DFT results

At the PET-OMat-S (machine-learned potential) level, GeSiSn2 [Pmm2] (+0.5% (001) biaxial strain) shows an E(ε) − E(0) of 0.359 meV per atom and an avg. in-plane stress (+ = tension) of 0.398 GPa.

At the GFN1-xTB (tight binding) level, Al2Ga3In3N8 [Cm] (+3% (100) biaxial strain, out-of-plane dimension fixed) shows an E(ε) − E(0) of 15.29 meV per atom and an avg. in-plane stress (+ = tension) of 5.314 GPa.

At the MACE-MPA-0 (machine-learned potential) level, AsNb2P [Imm2] (-0.5% strain applied along the [100] axis) shows an E(ε) − E(0) of 0.337 meV per atom and a uniaxial stress (+ tensile, − compressive) of -1.312 GPa.

At the PBE level, silica (SiO2) [C2/c] (-0.75% (001) biaxial strain) shows an E(ε) − E(0) of 0.553 meV per atom and an avg. in-plane stress (+ = tension) of -0.505 GPa.

According to PBEsol, HfO6Sr2Ti [Amm2] (-1.5% (001) biaxial strain) has an E(ε) − E(0) of 6.002 meV per atom and an avg. in-plane stress (+ = tension) of -5.019 GPa.

At the PBE level, Y2Sc4InN7 [R3m] (+3% biaxial strain in the (11-20) plane) shows an E(ε) − E(0) of 26.12 meV per atom and an avg. in-plane stress (+ = tension) of 10.65 GPa.

According to GFN1-xTB (tight binding), rhombohedral Bi2Se3 [R-3m] (+1.6% biaxial strain in the (0001) plane) has an E(ε) − E(0) of 3.051 meV per atom and an avg. in-plane stress (+ = tension) of 1.167 GPa.

According to PET-OMAD-S+D3(BJ) (machine-learned potential), CdI2-type hafnium diselenide (+1.6% (0001) biaxial strain) has an E(ε) − E(0) of 4.515 meV per atom and an avg. in-plane stress (+ = tension) of 1.988 GPa.

At the MACE-MPA-0 (machine-learned potential) level, In2NP [P3m1] (-0.8% strain applied along the [1-100] axis) shows an E(ε) − E(0) of 0.364 meV per atom and a uniaxial stress (+ tensile, − compressive) of -0.709 GPa.

At the revPBE level, GeO4Si [Cmmm] (+1% strain applied along the [010] axis) (remark: doubtful: it includes the strain energy of another functional's geometry) shows an E(ε) − E(0) of -3.335 meV per atom.

At the PET-MAD-S 1.6 (machine-learned potential) level, CHf2N [P4/mmm] (-1.6% (001) biaxial strain) shows an E(ε) − E(0) of 11.78 meV per atom and an avg. in-plane stress (+ = tension) of -10.35 GPa.

According to vdW-DF-C09, CaCdS3Zn [P3m1] (-1% (0001) biaxial strain) has an E(ε) − E(0) of 1.202 meV per atom and an avg. in-plane stress (+ = tension) of -0.779 GPa.

According to MACE-MPA-0 (machine-learned potential), AuCuSn2 [P-3m1] (+1% (0001) biaxial strain) has an E(ε) − E(0) of 1.446 meV per atom and an avg. in-plane stress (+ = tension) of 1.062 GPa.

According to SevenNet-l3i5 (machine-learned potential), CoMnNiPd [Pmm2] (+2% (010) biaxial strain) (remark: doubtful: it relaxed to a cell whose proportions differ from the given one's by over 8%) has an E(ε) − E(0) of 2.154 meV per atom and an avg. in-plane stress (+ = tension) of 1.174 GPa.

At the PBEsol level, HfZrO4 [Pc] (-1% biaxial strain in the (001) plane) shows an E(ε) − E(0) of 3.482 meV per atom and an avg. in-plane stress (+ = tension) of -4.855 GPa.

According to SevenNet-l3i5 (machine-learned potential), Hf2O8TiZr [P2] (+0.8% strain applied along the [001] axis) has an E(ε) − E(0) of 0.241 meV per atom and a uniaxial stress (+ tensile, − compressive) of 0.712 GPa.